{"formula": "the aqueous cleavage of the Si-H bond of Si(CH3)3-H (a cluster model of hydrogen-rich SiC or SiCO) by F⁻", "case": "3 further explicit waters, etchant at 1 mol/L, associative path", "xc": "ωB97M-V/C-PCM//B3LYP-D4", "remark": "this method missed its lab check", "Gibbs free energy of activation ΔG‡ at 25 °C for the greatest climb from the reactants or any previously reached minimum [kJ mol⁻¹]": 104.3, "log10 of the Eyring rate constant per bond (s⁻¹) at 25 °C and 1 M etchant": -5.5}
{"formula": "In-Ga-Zn oxide (amorphous, 3:1:1 metal atomic ratio)", "case": "O atom (bonded to 3 In and 1 Ga at 1.84 to 2.48 Å), melt-quench model no. 5, without defects", "xc": "r²SCAN with semicore states", "remark": "such values missed their lab check; a learned potential made the glass", "nuclear quadrupole coupling constant C_Q of ¹⁷O [MHz]": 3.30}